Simulation summary

1. P63/mmc MoTe2(0001) on Pbcn MgTe2O5(010): r2SCAN+rVV10 with HSE06 band edges valence band offset of MoTe2 with respect to MgTe2O5 1.10 eV, conduction band offset of MoTe2 with respect to MgTe2O5 -0.962 eV
2. BeS (110) [F-43m]/Si2CN4 (100) [Aea2] junction: r2SCAN+rVV10 with HSE06 band edges valence band offset of BeS with respect to Si2CN4 0.449 eV, conduction band offset of BeS with respect to Si2CN4 -1.24 eV